Computed values

r²SCAN+rVV10 gives a coherent epitaxial Ta film on Mo(100) (θ = 1 ML) (remark: the slab's magnetism may be an artefact) a vacuum level relative to the Fermi level of 4.22 eV, a shortest distance between the first layer and substrate Mo atoms of 2.69 angstrom, a net atomic charge from Bader analysis, per first-layer atom of 0.26 e, a magnitude of the Hirshfeld spin population N↑ − N↓ per atom in the top layer of 0.07 μB and a first moment of the top layer's d-projected DOS relative to EF of 0.68 eV.

r²SCAN+rVV10 predicts that (La, Ga) co-substituted perovskite SrTiO3 (2 La on Sr sites and 2 Ga on Ti sites per 8 formula units) (one quasi-random cell, stress-free, space group Amm2, pseudocubic axes a ≤ b ≤ c) (remark: not checked against measurements; functionals disagree on whether it's polar; its symmetry isn't settled; omits the quantum motion that keeps real SrTiO3 non-polar; includes local shifts around the defects) has a mean Ti polar displacement ⟨ua⟩ of 0.000 angstrom, a mean Ti polar displacement ⟨ub⟩ of 0.008 angstrom and a mean Ti polar displacement along the c axis of 0.008 angstrom.

r²SCAN+rVV10//rev-vdW-DF2 gives Magnéli phase Ti5O9 (remark: not checked against measurements; its phonons are doubtful; open d shells are described poorly without a U; a lower electronic state may exist) a Gibbs energy of formation, harmonic approximation, 200 °C, O2 pressure 1 bar, from solid Ti of -3.047 eV atom⁻¹, a Gibbs energy of formation, harmonic approximation, 300 °C, O2 pressure 1 bar, from solid Ti of -2.987 eV atom⁻¹ and a Gibbs energy of formation, harmonic approximation, 400 °C, O2 pressure 1 bar, from solid Ti of -2.929 eV atom⁻¹.

DFT-HSE06 gives P21/c-phase ZrO2 with 6.25% of cation sites La, 6.25% of cation sites Gd and 3.12% of O sites vacant to compensate charge (fully relaxed Zr28La2Gd2O62 supercell, one special quasi-random structure) (remark: not checked against measurements) a mean optical dielectric constant of 4.41.

ωB97X-D3(BJ) predicts that gaseous AsO(OH) (name: hydroxooxoarsenic) has a harmonic frequency ω_1 (of 6 modes, lowest first) of 310 cm⁻¹, a harmonic frequency ω_2 (of 6 modes, lowest first) of 545 cm⁻¹, a harmonic frequency ω_3 (of 6 modes, lowest first) of 723 cm⁻¹, a harmonic frequency ω_4 (of 6 modes, lowest first) of 941 cm⁻¹, a harmonic frequency ω_5 (of 6 modes, lowest first) of 1058 cm⁻¹ and a harmonic frequency ω_6 (of 6 modes, lowest first) of 3803 cm⁻¹.

PBEsol ΔSCF on r²SCAN geometries predicts that the N_C-B_Si complex in 4H-SiC (4H polytype, charge 0, on the Si site with 4 C at 1.89 to 1.90 Å and the C site with 4 Si at 1.88 to 1.90 Å, atom: Si with 1 N at 1.80 Å and 3 C at 1.88 Å, 1.8 Å from the defect) (remark: such values missed their lab check; the frozen core may make Si's shifts 10 to 20% too large) has a Si 2p core-level shift relative to the same site in the perfect crystal of 0.40 eV and a Si 2p core-level shift with respect to the site-averaged pristine bulk value of 0.38 eV.

ωB97M-V/SMD//B3LYP-D4 predicts that the second intermediate in the aqueous cleavage of the Ti-O bond of Ti(OH)2F-OTi(OH)3 (a cluster model of TiO2) by HF with H3O⁺ (3 further explicit waters, etchant at 1 mol/L, its parts already together, a path on which the metal first binds the new group; at this point: with the bond whole and a new group other than water on the metal) has a Wiberg bond index (WBI) for the Ti-O bond to the departing group of 0.40, an IAO charge on the central Ti atom of 1.58 e and a charge of the departing O atom in the intrinsic atomic orbital basis of -0.78 e.

LC-ωPBE-D3(BJ)/SMD//B3LYP-D4 with no outer waters and a literature proton hydration energy gives H⁺ dissociation from aqueous [MoO3(H3SiO4)]⁻ to form [MoO3(H2SiO4)]²⁻ (ligand, in any protonation state: silicate) (remark: the same calculation in ωB97M-V/SMD missed its lab check; the method's mean absolute error on like measurements is 4.1 log units) a pKa value at 25 °C of 16.1.

DFT-r2SCAN predicts that the point defect Rh_Si in orthorhombic NiSi in Pnma has a relaxation volume in a 192-site supercell of 1.9 Å3, a separation between the defect atom and its nearest Ni neighbour of 2.45 angstrom, a Δr(Rh), displacement of the defect atom from the site centre of 0.36 angstrom and a Bader net charge of the rhodium atom forming the defect of -0.47 e.

detailed balance with unit sticking on optB88-vdW//rev-vdW-DF2 gives Si-terminated NiSi2(111) slab with adsorbed cyclo[CH(SiI3)CHCHCHCH] (remark: the same calculation in rev-vdW-DF2 missed its lab check on binding energies) a log10 of the rate constant for desorption in s⁻¹ at 200 °C of 1.4, a log10 of the rate constant for desorption in s⁻¹ at 300 °C of 4.6 and a log10 of the rate constant for desorption in s⁻¹ at 400 °C of 6.8.

DFT-r2SCAN predicts that an O atom (bonded to 1 In, 1 Ga and 1 Zn; to 2 Ga and 1 Zn without the defect; 3.05 Å from the defect) at an O vacancy holding one H (charge -1; as H on metal; the missing O was bonded to 1 In, 2 Ga and 1 Zn; nearest metals Ga at 1.8 Å, Ga at 2.1 Å, In at 2.3 Å, Zn at 2.4 Å and In at 3.7 Å) in a-InGaZnO4 (remark: not checked against measurements; a learned potential made the glass; metals trap two of the electrons, and in HSE06 such forms are almost never as stable as charge +1; without the cell's charged background, about 0.2 eV higher per unit of positive charge; with the core hole its sign may differ) has an O 1s BE shift (initial state only) vs. mean O BE of the defect-free film of -0.48 eV and an initial-state O 1s core-level binding energy shift relative to the same atom in the defect-free structure of -0.33 eV.

optB88-vdW//rev-vdW-DF2 predicts that the reaction Ni(tmeda)(CH3)Cl* → Ni(tmeda)Cl* + CH3* on Al/Ni-terminated NiAl(110) (tmeda: tetramethylethylenediamine) (remark: the same calculation in rev-vdW-DF2 missed its lab check; a bond is so stretched that an adsorbate may be little more than its pieces; the saddle has no imaginary mode on a rigid slab) has an activation energy (Ea) relative to the adsorbed reactant state of 0.18 eV.

DFT-r2SCAN predicts that a Ga atom (bonded to 5 O; 3.59 Å from the defect) at interstitial H (charge +1; as a hydroxyl; nearest metals Ga at 2.3 Å, Ga at 2.6 Å, Ga at 2.6 Å, Ga at 2.7 Å and Ga at 2.9 Å) in amorphous In-Ga-O with In:Ga = 1:5 (remark: such values missed their lab check; a learned potential made the glass) has a ⁷¹Ga quadrupole coupling constant (C_Q) of 17.5 MHz and a ηQ of 0.54.

DFT-r2SCAN gives V_O in a-In-Zn-O (In:Zn = 1:5) (number of atoms: 150, sample index: 1, Fermi level: CBM, reference: ½O2) (remark: a learned potential made the glass; not checked against measurements) a formation energy of the most favorable site in the 0 charge state of 2.46 eV.

r²SCAN+rVV10 predicts that wurtzite ZnO with Mg on 66.7% of the cation sites ((0001) film at 0% biaxial strain, one quasi-random Mg32Zn16O48 cell, single domain) (remark: not checked against measurements) has a C11 of 206 GPa, a C12 of 115 GPa, a C13 of 104 GPa, a C33 of 164 GPa and a C44 of 51 GPa.

r²SCAN+rVV10 gives sphalerite-type GaN with Lu occupying 41.7% of the cation sublattice (fully relaxed Ga28Lu20N48 supercell, one special quasi-random structure) (remark: not checked against measurements) an energy above the wurtzite phase of 74.4 meV per formula unit.

PBE0-D3(BJ) gives the gas-phase reaction TaEt2 → TaEt + Et a BDE at 298 K of 301.7 kJ mol⁻¹ and a molar reaction entropy Δ_rS_m at 298 K and 1 bar of 191 J/(mol K).

RPBE gives the point defect Re_Si in cubic CoSi2 in Fm-3m (remark: not checked against measurements) a formation energy relative to the most stable Re site in the extreme Co-rich limit, where a native defect has zero formation energy of 0.00 eV, a formation energy relative to the most stable Re site in the extreme Si-rich limit, where a native defect has zero formation energy of 0.41 eV and an E_f − E_f,min for Re sites at mid-range chemical potentials of 0.18 eV.

PBEsol + defect scattering theory predicts that the point defect Mg_Al in cubic Mo3Al in Pm-3n (remark: not checked against measurements) has a Δρ0/c in the dilute limit of 0.828 μΩ cm per at.%.

scalar-relativistic ωB97M-V predicts that an isolated neutral Mg–Rb atom pair (most stable electronic state found, E = 0 for the dissociated atoms) (remark: not checked against measurements) has a two-body interaction energy at 0.5 Å separation of 936.7 eV, a two-body interaction energy at 0.6 Å separation of 543.0 eV, a two-body interaction energy at 0.7 Å separation of 321.8 eV, a two-body interaction energy at 0.8 Å separation of 202.5 eV, a two-body interaction energy at 0.9 Å separation of 135.5 eV and a two-body interaction energy at 1 Å separation of 94.98 eV.

r²SCAN+rVV10//rev-vdW-DF2 gives the reaction Al(CH3)3Cl* + Rh(CO)2* → Al(CH3)2Cl* + Rh(CH3)(CO)2* on Al/Rh-terminated RhAl(110) (remark: the same calculation in rev-vdW-DF2 missed its lab check; a pose with a barely broken bond is lower) a transition-state energy relative to the separately adsorbed reactants of 0.90 eV.

rev-vdW-DF2 predicts that gaseous Hf(C13H14)(OMe)(Me) (C13H14 has SMILES CC(C)(c1ccc[cH-]1)c1ccc[cH-]1) (from the crystal with space group P21/c, 4 formula units per primitive cell, hypothetical packing copied from the Zr analogue) has a dipole moment of 1.70 D, a mean bond length ⟨d(Hf–O)⟩ of 1.919 angstrom and a mean bond length ⟨d(Hf–C)⟩ of 2.496 angstrom.

CCSD(T)//PBE0-D3(BJ) predicts that the gas-phase reaction AlH2(EtCp) → AlH2(CH3) + cyclo[C(CH2)CHCHCHCH] (remark: the same calculation in ωB97M-V missed its lab check on main-group barriers; a bond opens before this saddle, over an unknown barrier) has a single-step activation enthalpy at 298 K of 204.4 kJ mol⁻¹.

PBE0-D3(BJ) gives the gas-phase reaction CuCp(CNMe) → CuCp + CNMe (CNMe: methyl isocyanide) (remark: this method missed its lab check) a BDE at 298 K of 221.2 kJ mol⁻¹ and a molar reaction entropy Δ_rS_m at 298 K and 1 bar of 131 J/(mol K).